DFT results

compound	symmetry	method	optical dielectric constant (real part, 633 nm)	imaginary part of the dielectric function at 633 nm
LiRuSn$_{4}$	I4/mcm, #140	r²SCAN	11	23
IrSiZr	P$\bar{6}$2m, #189	r²SCAN	13	21
Co$_{2}$NiSe$_{4}$	Fd$\bar{3}$m, #227	r²SCAN	1.2	21
AlIn$_{2}$	C2/c, #15	r²SCAN	-44	20
Ca$_{2}$GaGe$_{4}$Ir$_{3}$	P$\bar{4}$m2, #115	r²SCAN	-7.0	12
MgYZn$_{4}$	P6/mmm, #191	r²SCAN	-3.4	10
InGa3Bi	C2/m	r²SCAN	-34	27
PrPtGa	Pnma	r²SCAN	-3.0	13
Ba$_{4}$NZn$_{4}$	I4/mmm, #139	r²SCAN	-0.68	5.6
Mo$_{6}$NbV$_{5}$	Immm, #71	r²SCAN	-1.4	28
B$_{2}$Mn$_{3}$Sc	P6/mmm, #191	r²SCAN	5.0	18
CaScPt	P4/nmm	r²SCAN	-6.1	15